Computed values

compound, space group, method, result
SrTiIrGa, "F-43m, No. 216", r²SCAN, lowest optical phonon at the zone centre (negative if imaginary) 116.2 cm⁻¹
Ge2CdS2Te, "P3m1, No. 156", GGA-PBEsol, density 5.738 g/cm³; mean distance to the nearest neighbour 2.694 Å; lattice constant a 3.959 Å; lattice constant c 9.579 Å; mean distance from the Cd site to its 3 nearest neighbours 2.629 Å